{"compound": "amorphous 4:1:1 indium-gallium-zinc oxide", "system": "In atom (bonded to 5 O; 2.43 Å from the defect) at interstitial H (charge -1; as a hydroxyl; nearest metals In at 2.4 Å, Ga at 2.5 Å, In at 2.5 Å, In at 2.6 Å and Zn at 2.7 Å)", "method": "r2SCAN meta-GGA", "remark": "such values missed their lab check, which had only other elements; a learned potential made the glass; it may ionize in a larger cell; metals trap two of the electrons, and in HSE06 such forms are almost never as stable as charge +1; includes a lasting rearrangement of the glass", "quadrupole coupling C_Q of ¹¹⁵In [MHz]": -176, "field-gradient asymmetry η": 0.28}
{"compound": "Ir", "space_group": "Fm-3m", "system": "Sc impurity", "method": "RPBE on r2SCAN geometries", "remark": "the same calculation in r2SCAN missed its lab check on differences between solutes", "equilibrium activation energy of diffusion by vacancies, from its most stable site [eV]": 3.81}
{"compound": "OH-terminated α-cristobalite SiO2(101) with 4.9 single Si-OH groups per nm²", "system": "band of the rock of CH3 bonded to O (2 modes per cell) at the reacting site after the step O-H* + SiMe3(OMe) → O-SiMe2(OMe)* + CH4, 1.6 nm² cell", "method": "DFT (PBEsol)", "remark": "not checked against measurements; the product may have lower forms; rough, from few k-points", "infrared intensity (per cell, summed over both in-plane directions) [km/mol]": 30}
{"compound": "c-In2O3", "system": "complex formed by a Hf-on-In substitution and the O self-interstitial, charge -1, C1 symmetry, atom: the defect's O, with 1 Hf, 3 In and 6 O as neighbours", "method": "r2SCAN meta-GGA", "single-atom (Einstein) wavenumber (stiffest axis, with all other atoms held) [cm-1]": 624, "single-atom (Einstein) wavenumber (middle axis, with all other atoms held) [cm-1]": 516, "single-atom (Einstein) wavenumber (softest axis, with all other atoms held) [cm-1]": 330}
{"compound": "the aqueous cleavage of the Ge-Se bond of GeH2(OH)-SeGeH3 (a cluster model of GeSe) by HBr", "system": "3 further explicit waters, etchant at 1 mol/L, its parts already together, direct path with no adduct", "method": "LC-ωPBE-D3(BJ)/SMD//B3LYP-D4", "remark": "this method missed its lab check; the vibrations don't confirm a saddle", "Gibbs energy of the transition state relative to the separated reactants (Ge-Br forms and Ge-Se breaks, 25 °C) [kJ/mol]": 66.7}
{"compound": "Ce_Sr-doped cubic SrTiO3 (Pm-3m) at 6.25% Sr-site occupancy (1.0×10^21 cm^-3)", "system": "periodic array of neutral dopants, at the undoped r2SCAN lattice, no spin-orbit coupling", "method": "TASK on r2SCAN geometries", "remark": "not checked against measurements; forms that distort the whole host were lower", "share of the conduction band edge on Ce [%]": 0.2, "spin splitting of the conduction band edge (minority minus majority) [eV]": 0.000}
{"compound": "unmodified TiN (100) surface", "system": "ordered monolayer of the amine C10H6F17N (R-NH2 → RNH2*, R = 1H,1H,2H,2H-perfluorodecyl)", "method": "r2SCAN+rVV10 on rev-vdW-DF2 geometries", "remark": "not checked against measurements; a small difference, which magnifies errors", "reaction energy per added molecule (on going from 2.80 to 3.20 per nm², negative if favourable) [eV]": -2.3, "reaction energy per added molecule (on going from 3.20 to 3.74 per nm², negative if favourable) [eV]": -1.4}
{"compound": "Ti(CH3)2* → Ti(CH2)(CH3)* + H* on Si/Ti-terminated Ti5Si3(0001)", "method": "rev-vdW-DF2", "remark": "this method missed its lab check; the program warned about an electronic state", "activation barrier from the adsorbed reactant [eV]": 0.70}
{"compound": "perovskite CaTiO3:Zn,Nb (1 Zn_Ti + 2 Nb_Ti per 8 f.u.)", "system": "lowest arrangement found, stress-free, space group P1, pseudocubic axes a ≤ b ≤ c", "method": "r2SCAN+rVV10", "remark": "this method missed its lab check; the cell is polar, so this may be a frozen ferroelectric's response", "soft-mode frequency along a [cm-1]": 78, "soft-mode frequency along b [cm-1]": 63, "soft-mode frequency along c [cm-1]": 63, "soft-mode share of the ionic permittivity along a": 0.34, "soft-mode share of the ionic permittivity along b": 0.25, "soft-mode share of the ionic permittivity along c": 0.18}
{"compound": "clean W(110) surface after addition of 21.2 H/nm²", "system": "recoil ejection of WH from the surface, kick along the outward normal to the group WH as a whole with ligands that it shared with its neighbours, which has 10 W-W, 3 W-H and 1 H-W bonds to the surface and whose W lies 1.21 Å below the highest atom, 0.85 nm² cell at 0 K, one trajectory after a recoil of 10.95 eV, the departing fragment being the kicked atoms with any ligands that hung on them, less any that have broken away", "method": "r2SCAN molecular dynamics", "magnetic moment within the departing fragment's atomic spheres (at 200.99 fs) [μB]": 1.92, "magnetic moment within the departing fragment's atomic spheres (at 295.12 fs) [μB]": 1.73}
{"compound": "monoclinic HfO2", "system": "complex formed by a Ta-on-Hf substitution and a Zr-on-Hf substitution, charge -1, spin 1, about C1 symmetry, nucleus: Hf with 7 O at 2.06 to 2.25 Å, 3.39 Å from the atom with the most spin", "method": "HSE06 hybrid DFT", "remark": "hardly checked against measurements for such a metal; the isotropic part lacks core polarization", "isotropic ¹⁷⁷Hf hyperfine coupling a [MHz]": 8.22, "axial ¹⁷⁷Hf hyperfine coupling b (A∥ = a + 2b) [MHz]": -0.20}
{"compound": "Sn-for-Si substitution at the β-Si3N4(0001)/Si-terminated CoSi2(111) CSL interface", "system": "one solute atom per 0.49 nm², matched at 4:1 surface cells, rotated by 0°, Si3N4 strained by -1.2% and -1.2%", "method": "DFT (PBEsol)", "remark": "the same calculation in r2SCAN missed its lab check; an idealized interface, with no sites tried inside the Si3N4; depends on the coverage, as the cell is narrow; the fracture surfaces are metastable; includes a transfer of charge that parted faces wouldn't have", "Rice-Wang change in the work of separation per solute atom (negative if embrittling) (solute on the Si3N4 fracture surface) [eV]": -0.64}
{"compound": "zinc-blende GaSb", "space_group": "F-43m", "system": "Sn-on-Sb substitution, charge -1, no free-carrier scattering, 1e20 defects/cm³", "method": "PBEsol (partly with r2SCAN force constants) + T-matrix and Boltzmann transport", "remark": "the same calculation in r2SCAN missed its lab check on dopants that give free carriers; the defect's scattering is probably a little low; the host's gap nearly or wholly closes in this functional", "lattice thermal conductivity at 300 K (with only the defect's force-constant change) [W/(m K)]": 25.8}
{"compound": "hexagonal La2O3", "space_group": "P-3m1", "system": "complex formed by a Ge-on-La substitution and a Si-on-La substitution, charge +1, spin 1/2, about C1 symmetry, nucleus: Ge with 3 O at 1.80 to 1.87 Å, part of the defect and with the most spin", "method": "HSE06 hybrid DFT", "remark": "this charge is never the stable one", "quadrupole coupling eQVzz/h of ⁷³Ge [MHz]": -27.7, "field-gradient asymmetry η": 0.25, "net spin on the atom (in its Voronoi cell) [electrons]": 0.496, "net s spin on the atom (in its PAW sphere) [electrons]": 0.174, "net p spin on the atom (in its PAW sphere) [electrons]": 0.160, "net d spin on the atom (in its PAW sphere) [electrons]": 0.006}
{"compound": "monoclinic Ga2O3", "system": "Tc-on-Ga substitution, charge +1, spin 3/2, on the Ga site with 6 O at a mean 2.00 Å, about Cs symmetry, nucleus: Ga with 6 O at 1.91 to 2.13 Å, 3.14 Å from the atom with the most spin, mean of 2 alike", "method": "HSE06 hybrid DFT", "quadrupole coupling eQVzz/h of ⁶⁹Ga [MHz]": 11.7, "field-gradient asymmetry η": 0.54, "net spin on the atom (in its Voronoi cell) [electrons]": 0.006, "net s spin on the atom (in its PAW sphere) [electrons]": 0.004, "net p spin on the atom (in its PAW sphere) [electrons]": 0.003}
{"compound": "4H-SiC", "system": "complex formed by an Al-on-Si substitution and a N-on-C substitution, 4H polytype, charge 0, on the Si site with 4 C at 1.88 to 1.89 Å and the C site with 4 Si at 1.88 to 1.90 Å, atom: C with 3 Si at 1.84 to 1.86 Å and 1 Al at 1.96 Å, 2.0 Å from the defect", "method": "r2SCAN meta-GGA", "Bader charge of C (ground state) [e]": -2.78, "change in the Bader charge of C (from the perfect crystal) [e]": -0.05}